formula	symmetry	system	method	remark	result
gas-phase protolysis Ti(N(CH3)2)2Cl2 + CH3OH → Ti(N(CH3)2)(CH3O)Cl2 + HN(CH3)2	-	-	PW6B95-D3(BJ)//ωB97X-D3(BJ)	the same calculation in ωB97M-V missed its lab check on activation energies	activation enthalpy at 298 K relative to the separated reactants on the singlet surface -2.8 kJ/mol
C_O + H near the interface of amorphous Al2O3 on amorphous In3GaZn2O8	-	5.3 Å from interface 1 on the amorphous In3GaZn2O8 side	HISS	one site in one model; includes a wider rearrangement of the stack; the passivant doesn't stay bonded at the defect; an unsure charge correction; its depth differs with its charge; not checked against measurements	binding energy E_b referenced to an isolated H atom, positive for a bound state, with the defect charge unchanged at +5 6.10 eV
Y,F-codoped polar orthorhombic Hf0.5Zr0.5O2 (Pca2₁) with Y on 3.12% of cation sites and F on 1.56% of anion sites	-	zero external stress, random alloy modelled by one Zr16Hf15YO63F SQS	LDA	not checked against measurements	lattice constant a 5.205 Å; b lattice parameter 5.007 Å; unit-cell dimension along the c axis 5.027 Å
layered hexagonal (held flat) Al0.67Sc0.33N with Hf on 2.08% of the cation sites and C on 2.08% of the anion sites	-	stress-free, one quasi-random Al31Sc16HfCN47 cell	r²SCAN+rVV10	the same calculation in HSE06 missed its lab check	calculated band-gap energy (counting any defect levels) 1.57 eV
elementary step CCCC(CF2)O* → CCCC(CF)O* + F* on the Al/Cu-terminated η2-CuAl(001) surface, with cell axes ordered b < c < a	-	-	rev-vdW-DF2	this method missed its lab check; the saddle has no imaginary mode on a rigid slab; the saddle is mainly another motion than the bond's breaking	barrier height from the adsorbed reactant to the transition state 0.23 eV
product-side complex on the gas-phase ligand-exchange pathway from WH2Br3 + AlH3 to WH3Br2 + AlH2Br	-	2S+1 = 2	ωB97X-D3(BJ)	-	Al–Br distance (bond formed in the reaction) 2.32 Å; Al-Br Mayer bond order (bond formed by the reaction) 0.93
a-Al2O3 on a-SiO2	-	O atom (bonded to 3 Al at 1.78 to 1.89 Å; 3.0 Å from the defect's centre; 3.1 Å into the amorphous Al2O3 from the interface) at an O vacancy with added 2 H (charge 0; 1.3 Å into the amorphous Al2O3 from the interface) in a stack	HSE06 ΔSCF	atoms' shifts narrowly missed their lab check; one small model of the interface	defect-induced shift in the O 1s binding energy of the same atom 0.01 eV
interstitial Cl in amorphous In-Ga-Zn oxide (In:Ga:Zn = 1:3:2)	-	mean over sites	DD-PBE0	a learned potential made the glass; not checked against measurements; a lower hop is often missed; one hop doesn't show how mobile it is	minimum E_a for a single Cl hop (q = -1) 1.35 eV
monolayer hexagonal BN (h-BN), freestanding	-	one impact of a neutral 25 eV Ar atom, 0° incidence (along the surface normal), flight line 0.71 Å from B and 0.73 Å from N in the top plane, slab temperature 0 K, depth = distance below the highest host atom, negative if above	r²SCAN molecular dynamics	one trajectory, not a mean	projectile depth at 81.5 fs -1.25 Å; projectile depth at 110.1 fs -1.81 Å
cubic ScN	Fm-3m	(211) cleavage, stepped cleavage surface, 6.36 Å × 7.79 Å surface cell	r2SCAN	not checked against measurements; may depend on the slab's thickness	Griffith work of fracture after relaxation (both fracture surfaces together, lowest-energy structure identified by r2SCAN) 5.61 J m-2
gas-phase oxidative addition Rh(hfac)(CO) + CH4 -> RhH(hfac)(CH3)(CO) (hfac = hexafluoroacetylacetonate)	-	hfac: hexafluoroacetylacetonate	ωB97X-D3(BJ)	a species has a lower, rearranged form	reaction entropy ΔS_r (298 K, 1 bar) -134.5 J/(mol K); change in zero-point energy on reaction 2.0 kJ/mol
Pbcn-phase HfO2 with Sc and W substituting 12.5% and 6.25% of the cations, respectively	-	zero external stress, random alloy modelled by one Hf26Sc4W2O64 SQS	r2SCAN	not checked against measurements	minimum pseudocubic lattice parameter 4.884 Å; second-longest pseudocubic lattice parameter 5.211 Å; length of the longest pseudocubic cell edge 5.740 Å
oxidation of the Ge–H bond in the Ge cluster model Ge(GeH3)F2-H by peracetic acid in aqueous solution	-	3 additional explicit water molecules, 1 M etchant, stepwise oxidation	LC-ωPBE-D3(BJ)/SMD//B3LYP-D4	this method missed its lab check; in ωB97M-V/SMD it lies below a neighboring minimum, so is no barrier from that side	Gibbs free energy of the first transition state (Ge-O bond formation and H transfer) relative to the separated reactants at 25 °C 35.5 kJ/mol
the aqueous reaction Si(NH2)3(OSiF3) + H3PO4 → Si(OH)(NH2)3 + SiF3(OP(O)(OH)2)	-	undissociated molecules at 1 mol/L in pure water, no explicit solvent	ωB97M-V/C-PCM//B3LYP-D4	checked against only a few measurements	Gibbs free energy of reaction at 25 °C 35.4 kJ/mol
ZnO in the NaCl (B1) structure containing 8.33% cobalt on the metal sites	-	zero external stress, random alloy modelled by one Zn44Co4O48 SQS	r2SCAN	the same calculation in r2SCAN+rVV10 missed its lab check; a structure has almost no gap, so the k-mesh may be too coarse	energy relative to the wurtzite phase 192.3 meV per formula unit
Si(100)-(2×1):H surface (one H per dimer atom) after substitution of Br for H at 1.7 sites/nm²	-	recoil ejection of SiBr from the surface, kick along the outward normal to the group SiBr as a whole, which has 3 Si-Si bonds to the surface and whose Si lies 2.08 Å below the highest atom, 1.18 nm² cell at 0 K, one trajectory after a recoil of 19.06 eV, the departing fragment being the kicked atoms with any ligands that hung on them, less any that have broken away	r²SCAN molecular dynamics	-	E_kin,n of the outgoing fragment at 72.09 fs 9.52 eV; E_kin,n of the outgoing fragment at 85.89 fs 8.70 eV; E_kin,n of the outgoing fragment at 98.18 fs 8.12 eV
Ru	P63/mmc	Si-Si pair (Si on Ru's site), 96-site supercell, 3.82 Å apart, on lattice sites 3.79 Å apart, sharing 4 host neighbours	PBEsol on rescaled r²SCAN geometries	the same calculation in r2SCAN missed its lab check on indium's pairs in Cu and Ag; the interaction reaches far, so further shells and periodic images may matter	pair binding energy (positive when binding is favorable) -0.001 eV
bond-breaking step HCOOH* → HCO* + OH* on Mo(321) with a pre-adsorbed (Cp) layer of 2.4 nm⁻²	-	slab cell with a surface area of 1.67 nm²	rev-vdW-DF2	the layer has a lower arrangement that the search missed	TS C···O distance (bond cleavage) 1.87 Å; magnitude of the TS imaginary frequency with the slab atoms held fixed 326 cm⁻¹; q_ads(TS), net Bader charge -1.21 e; ΔZPE‡ (forward) -0.04 eV
reaction Ir(CH2CHCH2)(CO)3(g) + 17/2 O3(g) → Ir(s) + 3 CO2(g) + 3 CO(g) + 17/2 O2(g) + 5/2 H2O(g)	-	-	ωB97M(2) with measured sublimation enthalpies	the same calculation in ωB97M-V missed its lab check	heat of reaction at 298 K (ΔH) -32.71 eV
InP	-	silicon substitutional on indium complexed with an interstitial hydrogen atom (Si(In)–H(i)), charge +1, spin 1/2, about C3v symmetry, nucleus: In with 4 P at 2.54 to 2.59 Å, 6.86 Å from the atom with the most spin, mean of 3 alike	HSE06	this charge is never the stable one; the isotropic part lacks core polarization	A(¹¹⁵In) principal value (smallest in magnitude) 107 MHz; intermediate-magnitude principal value of the ¹¹⁵In hyperfine tensor 108 MHz; principal ¹¹⁵In hyperfine coupling constant of largest magnitude 130 MHz
GaAs (F-43m) at a substitutional Sb doping level of 3.4×10²⁰ cm⁻³ (As-site dopant fraction x = 1.56%)	-	periodic dopants in charge state q = 0, undoped lattice parameters from r2SCAN, w/o SOC	TASK on r²SCAN geometries	not checked against measurements	position of the L conduction-band minimum relative to E_c before doping 0.338 eV; change with doping in the height of the L valley above the conduction band edge -0.008 eV
the transition state for diffusion of N into the Ni/Si-terminated NiSi(010) surface	-	axes b < a < c, the most weakly bound atom of an adsorbed layer of 10.4 N atoms/nm² (6 per cell), with the others left on the surface, between its most stable site up to 2.15 Å deep and that 2.15 to 4.3 Å deep	rev-vdW-DF2	a whole plane shifted sideways, so it may depend on the slab's size	smaller of the two nitrogen normal-mode frequencies transverse to the reaction path with the host immobilized 509 cm⁻¹; wavenumber ν̃ of the higher of two localised N modes across the path in a static lattice 592 cm⁻¹
cation-anion co-doped m-Hf0.5Zr0.5O2 (P21/c), Y on 12.5% of cation sites, F on 6.25% of anion sites	-	zero external stress, random alloy modelled by one Hf14Zr14Y4O60F4 SQS	PBEsol	not checked against measurements	mean optical dielectric constant 4.86
a free-standing (010) film of 6 cation layers cut from antipolar orthorhombic (Pbca) Hf0.5Zr0.5O2	-	indexed on a 10.0 × 5.2 × 5.1 Å cell, Hf and Zr in alternate planes, with 2 × (O replaced by 2 F) on each face per 51 Å² cell	PBEsol on r²SCAN+rVV10 geometries	not checked against measurements	specific surface energy (mean of both faces, relative to the crystal and free HF and H2O at 0 K) -0.01 J m-2; total energy referenced to the monoclinic (P21/c) bulk crystal and isolated HF and H2O at T = 0 K 37.2 meV per cation; energy of the uncleaved crystal above the bulk monoclinic phase (space group P21/c) 40.9 meV per cation; abs. face-to-face vacuum-level offset 0.16 eV
amorphous Si2N2O with 1.7 NH2/nm², 3.4 OH/nm² and 3.4 NH/nm², after uptake of 5.1 HF/nm²	-	1.18 nm² slab cell	r²SCAN+rVV10	a rebuilt layer, which a real surface needn't reach; from a provisional projection; one patch of a glass that a learned potential made; the starting surface has a lower form	bond-averaged F-Si ICOHP for added F atoms with Si coordination number 1 -8.84 eV; mean F-Si bond order (ICOBI) for added F bonded to 1 Si 0.65
amorphous In-Ga-Zn oxide (In:Ga:Zn = 1:4:1)	-	O atom (neighbours Ga at 1.85 Å (which has 4 O), Zn at 1.98 Å (4 O), In at 2.11 Å (6 O); 2.54 Å from the defect) at an O vacancy holding one H (charge +1; as H on metal; the missing O was bonded to 2 Ga and 1 Zn; nearest metals Ga at 1.9 Å, Ga at 1.9 Å, Zn at 2.3 Å, Zn at 3.6 Å and Zn at 3.7 Å)	r²SCAN ΔSCF	not checked against measurements; a learned potential made the glass; without the cell's charged background, about 0.2 eV higher per unit of positive charge	O 1s binding energy relative to the average for oxygen in the defect-free film -0.31 eV
SiO2 on (11-20)-oriented SiC (4H polytype)	-	C atom (bonded to 3 Si at 1.79 to 1.80 Å; 2.1 Å from the defect's centre; 3.6 Å into the 4H-SiC from the interface) at a Si vacancy (charge -2; spin moment 2 μB; 5.3 Å into the 4H-SiC from the interface) in a stack	PBEsol ΔSCF on HSE06 geometries	atoms' shifts narrowly missed their lab check; one small model of the interface	C 1s binding-energy shift excluding final-state screening, vs. the same atom with no defect -2.05 eV; core-hole screening contribution to the C 1s shift with respect to the same atom in the absence of the defect -0.43 eV
reaction Mo(CH3NCH2)(N(CH3)2)* → Mo(N(CH3)2)* + CH3NCH2* on Si-terminated Mo5Si3(110)	-	-	harmonic transition-state theory on RPBE//rev-vdW-DF2	-	decadic logarithm of the forward rate coefficient in s⁻¹ at 200 °C 2.9; decadic logarithm of the forward rate coefficient in s⁻¹ at 300 °C 4.8; decadic logarithm of the forward rate coefficient in s⁻¹ at 400 °C 6.0; log10 of the site-normalized backward rate constant in s⁻¹ at unit coverages, 300 °C 1.6
the aqueous cleavage of the Si-O bond of Si(OH)3-OB(OH)3⁻ (a cluster model of borosilicate glass) by OH⁻ with N(CH3)4⁺	-	3 further explicit waters, etchant at 1 mol/L, its parts already together, associative path	r²SCAN-D4/SMD//B3LYP-D4	this method missed its lab check	ΔG of the reactant complex vs. separated reactants (25 °C) -18.8 kJ/mol; Gibbs free energy of the first transition state (Si-O bond formation and H transfer) relative to the separated reactants at 25 °C 49.9 kJ/mol; ΔG(INT) vs. separated reactants (adduct, 25 °C) 30.9 kJ/mol; G(TS2) − G(separated reactants) for Si–O bond breaking with H transfer at 25 °C 37.1 kJ/mol; relative free energy of the product complex (PC) at 25 °C, with the sum of the isolated reactants set to zero -13.1 kJ/mol
H_i in a-Ga-Sn-Zn-O (Ga:Sn:Zn = 1:2:4)	-	-	HSE06 (relaxed in HSE06)	a learned potential made the glass; not checked against measurements; leaves out levels buried in the valence band	site-to-site standard deviation of the filled KS defect state, q = -1, hydroxyl plus two trapped electrons 0.20 eV
A-type La2O3	-	fluorine substitutional on oxygen complexed with a nitrogen substitutional on oxygen (F(O)–N(O)), charge -2, at a 6-fold site of O and a 4-fold site of O, C1 symmetry, local vibrational mode: the only one	HSE06 at r²SCAN's lattice	its lab check passed, but had no case like this; may lie within the host's longitudinal optical band	harmonic frequency calculated in the 70-atom host supercell with one k-point 613 cm⁻¹
α-cristobalite SiO2(101) with 4.9 single silanols per nm²	-	band of the Sn-O stretch of OH bonded to Hf and Sn (one mode per cell) at the reacting site after the step Sn-O-H* + HfCl4 → Sn-O-HfCl3* + HCl (earlier: SnCl4 binds at O-H and loses Cl as HCl, then H2O replaces the grafted group's Cl with OH, releasing HCl (three times)), 1.6 nm² cell	r²SCAN+rVV10	not checked against measurements; the product may have lower forms; less sure, as it couples to atoms that were held	surface-normal component of the infrared intensity per cell 1.2 km/mol